Computed values

We ran r2SCAN+rVV10 on an Au(100)/MgSe(100) junction and found that its shortest interatomic distance across the interface is 2.73 Å and its interfacial dipole energy is 1.23 eV. We ran r2SCAN+rVV10 on a ZrH2(101)/Si3Ge(210) [diamond structure (310)] junction and found that its shortest interatomic distance across the interface is 2.21 Å and its interfacial dipole energy is -0.833 eV. We ran r2SCAN+rVV10 on a Cu(110)/Mg3BN3(10-12) junction and found that its shortest interatomic distance across the interface is 1.85 Å and its interfacial dipole energy is 0.214 eV. When a Na(110)/CaCN2(01-12) junction is calculated with r2SCAN+rVV10, the shortest interatomic distance across the interface is 2.53 Å and the interfacial dipole energy is 0.750 eV. When a LaRu2(111)/HfS2(0001) junction is calculated with r2SCAN+rVV10, the shortest interatomic distance across the interface is 2.39 Å and the interfacial dipole energy is -2.31 eV. When a CoPt(100)/Sc2Si2O7(110) junction is calculated with r2SCAN+rVV10, the shortest interatomic distance across the interface is 2.02 Å and the interfacial dipole energy is 0.471 eV. When an YSi(001)/cubic SrZrO3(100) junction, lattice match 2 is calculated with r2SCAN+rVV10, the shortest interatomic distance across the interface is 2.27 Å and the interfacial dipole energy is 0.839 eV. We ran r2SCAN+rVV10 on an Au(111)/KTbS2(0001) junction, lattice match 3 and found that its shortest interatomic distance across the interface is 3.32 Å and its interfacial dipole energy is 2.99 eV. When a Ti3SiC2(0001)/6H SiC(0001)B junction is calculated with r2SCAN+rVV10, the shortest interatomic distance across the interface is 2.30 Å and the interfacial dipole energy is -0.160 eV. We ran r2SCAN+rVV10 on Fm-3m Al(111) on Fm-3m Cs2PbCl6(111) and found that its shortest interatomic distance across the interface is 2.25 Å and its interfacial dipole energy is -1.19 eV. We ran r2SCAN+rVV10 on a cubic C(100)/GaAs(100) junction and found that its shortest interatomic distance across the interface is 2.01 Å. When R-3 YI3(0001) on Fd-3m Si(111) is calculated with r2SCAN+rVV10, the shortest interatomic distance across the interface is 2.72 Å. We ran r2SCAN+rVV10 on P63/mmc MnSb(10-10) on Pna21 BiInO3(100) and found that its shortest interatomic distance across the interface is 1.96 Å and its interfacial dipole energy is 0.489 eV. We ran r2SCAN+rVV10 on a hexagonal La(0001)/cubic CdS(110) junction and found that its shortest interatomic distance across the interface is 2.73 Å and its interfacial dipole energy is -1.19 eV. When a Pd(100)/MgSiAs2(110) junction is calculated with r2SCAN+rVV10, the shortest interatomic distance across the interface is 2.30 Å and the interfacial dipole energy is 0.771 eV. When a TlI(111)/Si(111) junction is calculated with r2SCAN+rVV10, the shortest interatomic distance across the interface is 2.58 Å. When a HfB2(0001)/Bi2TeO5(100) junction is calculated with r2SCAN+rVV10, the shortest interatomic distance across the interface is 2.04 Å and the interfacial dipole energy is 0.0616 eV. We ran r2SCAN+rVV10 on an Al(111)/MgTe2(100) junction, lattice match 2 and found that its shortest interatomic distance across the interface is 2.69 Å and its interfacial dipole energy is -1.13 eV. When a Mo3Si(111)/Bi2Se3(0001) junction is calculated with r2SCAN+rVV10, the shortest interatomic distance across the interface is 2.54 Å and the interfacial dipole energy is -0.960 eV. We ran r2SCAN+rVV10 on I41/amd Sn(100) on P-43m Cu3TaTe4(110) and found that its shortest interatomic distance across the interface is 2.60 Å and its interfacial dipole energy is -0.0212 eV. When Pnma Co2Si(101) on R-3m RbLaS2(10-14), fit 2 is calculated with r2SCAN+rVV10, the shortest interatomic distance across the interface is 2.21 Å and the interfacial dipole energy is 2.65 eV. We ran r2SCAN+rVV10 on an Ag(100)/Si3Ge(210) [diamond structure (310)] junction and found that its shortest interatomic distance across the interface is 2.52 Å and its interfacial dipole energy is -0.537 eV. We ran r2SCAN+rVV10 on P63/mmc Tl(10-11) on I4/mmm Na4OI2(001) and found that its shortest interatomic distance across the interface is 3.71 Å and its interfacial dipole energy is 0.415 eV. When a 1T'-MoTe2(001)/Ba2TiO4(010) junction is calculated with r2SCAN+rVV10, the shortest interatomic distance across the interface is 2.90 Å and the interfacial dipole energy is 0.586 eV. We ran r2SCAN+rVV10 on a TiN(100)/CuSbS2(001) junction and found that its shortest interatomic distance across the interface is 2.58 Å and its interfacial dipole energy is -1.74 eV. We ran r2SCAN+rVV10 on Fm-3m TiN(100) on Pnma PbBr2(100) and found that its shortest interatomic distance across the interface is 2.75 Å and its interfacial dipole energy is -2.00 eV. We ran r2SCAN+rVV10 on a TaN(10-11) (P-6m2)/AgInS2(110) junction and found that its shortest interatomic distance across the interface is 2.44 Å and its interfacial dipole energy is -0.762 eV. We ran r2SCAN+rVV10 on a TaN(11-20) (P-6m2)/ZnO2H2(001) junction and found that its shortest interatomic distance across the interface is 2.02 Å and its interfacial dipole energy is 0.773 eV. When Pnnm OsP2(010) on Fd-3m Si(100), fit 3 is calculated with r2SCAN+rVV10, the shortest interatomic distance across the interface is 2.24 Å and the interfacial dipole energy is 0.0181 eV. When a tetragonal MoO2(100)/CaHBr(001) junction is calculated with r2SCAN+rVV10, the shortest interatomic distance across the interface is 3.13 Å and the interfacial dipole energy is 0.0156 eV. We ran r2SCAN+rVV10 on Fm-3m TiN(100) on P4/mmm K2PdCl4(001) and found that its shortest interatomic distance across the interface is 2.32 Å and its interfacial dipole energy is -0.0773 eV. When P63/mmc Ti(0001) on I4/mmm Ba4Sb2O(001) is calculated with r2SCAN+rVV10, the shortest interatomic distance across the interface is 2.82 Å and the interfacial dipole energy is 2.22 eV.